DFT results

At the r2SCAN+rVV10 shifted to the HSE06 gap level, C₇H₄BrNO₃ (No. 14) shows a photon energy hν at the 1 per micron onset of direct absorption of 3.58 eV, a calculated absorption threshold measured from the band-gap energy of 0.10 eV, a photon energy hν at the 10 per micron onset of direct absorption of 3.91 eV, an absorption coefficient at 589 nm from direct transitions of 0.00 per μm and a theoretical maximum power conversion efficiency of a 0.5 μm thick solar cell from direct absorption of 0.9 %.